Q: What does WC give for ZrBrCl [P4/nmm]?
A: The electronic DOS in a window of about ±0.2 eV centered on the Fermi energy is 1.516 states/eV per atom.

Q: What does revPBE give for Nb<sub>2</sub>Ta [Fmmm]?
A: The electronic DOS in a window of about ±0.2 eV centered on the Fermi energy is 1.460 states/eV per atom and the average electron speed at the Fermi level is 4.625 10⁵ m/s.

Q: What does WC give for Ag<sub>2</sub>Li [P-3m1]?
A: The electronic DOS in a window of about ±0.2 eV centered on the Fermi energy is 0.277 states/eV per atom and the average electron speed at the Fermi level is 11.25 10⁵ m/s.

Measurements on Fe (Im-3m) find an ordered moment of 2.2 μB (for Fe, polarized neutron diffraction).
Task: estimate the WC result for α-Fe.
Answer: electronic DOS in a window of about ±0.2 eV centered on the Fermi energy 0.949 states/eV per atom, average electron speed at the Fermi level 4.210 10⁵ m/s, degree of spin polarisation around E<sub>F</sub> 43.26 % and largest on-site spin moment 2.109 Bohr magnetons